crystal  symmetry  system  theory  remark  result
Pt2SeTe3  Pm  -  GGA-PBEsol  doubtful: it relaxed to a cell whose proportions differ from the given one's by over 8%  DOS near E<sub>F</sub> (about ±0.2 eV) 0.397 states/eV per atom
cobalt platinum silicide (Co<sub>3</sub>PtSi<sub>4</sub>)  R3  [0001] axis strained uniaxially by -1%  LAK  -  DOS near E<sub>F</sub> (about ±0.2 eV) 0.432 states/eV per atom
Sn<sub>2</sub>GeSi  R3m  -  GGA-PBE  -  DOS near E<sub>F</sub> (about ±0.2 eV) 0.193 states/eV per atom; average band velocity magnitude at E<sub>F</sub> 5.042 10⁵ m/s
BiRuTi2O6  R3  -  SCAN  -  DOS near E<sub>F</sub> (about ±0.2 eV) 0.286 states/eV per atom
tantalum rhenium selenide (TaReSe<sub>4</sub>)  P-6m2  -  rev-vdW-DF2  -  DOS near E<sub>F</sub> (about ±0.2 eV) 0.774 states/eV per atom
rutile TaO2  P42/mnm  -  WC  -  DOS near E<sub>F</sub> (about ±0.2 eV) 0.382 states/eV per atom
SiGe  P6<sub>3</sub>/mmc  -  GGA-PBE  doubtful  DOS near E<sub>F</sub> (about ±0.2 eV) 0.353 states/eV per atom
Pb3Sn  R3m  -  GGA-PBEsol  -  DOS near E<sub>F</sub> (about ±0.2 eV) 0.257 states/eV per atom; average band velocity magnitude at E<sub>F</sub> 7.278 10⁵ m/s
Si<sub>2</sub>CGe  P3m1  external pressure of 6 GPa  GGA-PBEsol  -  DOS near E<sub>F</sub> (about ±0.2 eV) 0.269 states/eV per atom; average band velocity magnitude at E<sub>F</sub> 6.460 10⁵ m/s
ruthenium nickel silicide (RuNiSi<sub>4</sub>)  R-3m  external pressure of 8 GPa  SCAN  -  DOS near E<sub>F</sub> (about ±0.2 eV) 0.294 states/eV per atom
FeCo2  R3m  +3% biaxial strain in the (10-10) plane  GGA-PBEsol  -  DOS near E<sub>F</sub> (about ±0.2 eV) 1.077 states/eV per atom; highest spin magnetic moment among all atomic sites 2.778 μ_B; ⟨σ<sub>∥</sub>⟩ (tension positive) 8.551 GPa
titanium platinum palladium silicide (Ti<sub>2</sub>PtPdSi<sub>4</sub>)  Pm  (100)-plane biaxial strain: -3.6%, cell clamped out of plane  revPBE  -  DOS near E<sub>F</sub> (about ±0.2 eV) 0.346 states/eV per atom